compound  space group  functional  calculated band gap [eV]
Ti2SiC  No. 160  HSE12s  0.00